First-principles data

Within r2SCAN with HSE06 band edges, Au_Ga in ordered Ga₀.₁₂₅Al₀.₈₇₅N (Cm) (an ordered alloy) (remark: such peaks were too low in GaN) is found to have a vertical emission energy for radiative hole capture by the -2 state of 2.32 eV.
further B atom added to Mo(321) with an existing B coverage of 16.2 atoms nm⁻² (1.11 nm² cell) was studied in r2SCAN+rVV10//rev-vdW-DF2 (remark: the same calculation in rev-vdW-DF2 missed its lab check on clean surfaces; the search may have missed a lower arrangement of the layer), where its E_form using BH₃ gas and H₂ gas as references equals -1.09 eV and its adsorption energy difference from the bare surface (positive if weaker) equals 0.34 eV.